mBEEF predicts that CrMo2Ir6Zn3 (space group Cmmm) has a formation energy per atom of -0.23 eV/atom.
MACE-MPA-0 (machine-learned potential) gives monoclinic La₂Bi₂O₄SeS (space group Pm) a formation energy per atom of -2.14 eV/atom.
PET-OMAD-S (machine-learned potential) gives rhombohedral CdGaSbS (space group R3m) a formation energy per atom of -0.38 eV/atom.
HSE06 hybrid DFT gives orthorhombic Cs₂ZnSn (space group Cmcm) a formation energy per atom of -0.19 eV/atom.